GGA-PBEsol run on Lu2AgC [R-3m] finished: formation enthalpy = -0.31 eV/atom
GGA-PBEsol run on ordered Sn0.3Si0.7 [Imm2, #44] finished: calculated band gap = 0.00 eV
HSE run on Sr2Zn4InGaGe2 [Amm2] finished: mean atomic volume = 21.5 Å^3/atom
PBEsol+DMFT run on Pd2 Si4 Ti1 V1 [P4/mmm, #123] finished: largest persistent d-electron local moment in the paramagnet = 0.416 Bohr magnetons, maximum equal-time d-shell moment = 1.893 Bohr magnetons, quasiparticle mass enhancement = 1.219
rVV10 run on WTeCl4 [P-1] (remark: doubtful) finished: hole effective mass (harmonic mean over directions) = 1.431 m0
GGA-PBEsol run on Cu1 Ir2 Zn4 [Cmmm, #65], with the lattice vectors of Ir2AuZn4 finished: electron-phonon coupling parameter = 0.185, mean free path le of conduction electrons at 300 K = 21.00 nm
PET-OMat-S (machine-learned potential) run on Ba1 Ca1 Ge2 Zn2 [P-3m1, #164] finished: bulk elastic modulus = 41 GPa
r²SCAN run on Ba1 Ge2 O6 Pb1 [Fm-3m, #225] finished: formation enthalpy = -1.89 eV/atom
r²SCAN+D3(BJ) run on Ga1 Hf4 In1 N2 [P-6m2, #187] finished: mean atomic volume = 15.9 Å^3/atom
EAM (force field) run on D022 TaPd3 [I4/mmm, #139], biaxial ε∥ = -1.5%, (001) plane (remark: doubtful: it relaxed to a cell whose proportions differ from the given one's by over 8%) finished: min. optical phonon freq. at Γ (imag. as negative) = 94.69 cm⁻¹
PBEsol+SOC run on Ni5Al4Si [P4/mmm] finished: calculated band gap = 0.00 eV
r²SCAN run on Pd1 Rb2 S2 [Immm, #71], uniaxially strained by -0.5% along [100] finished: calculated smallest direct gap = 1.836 eV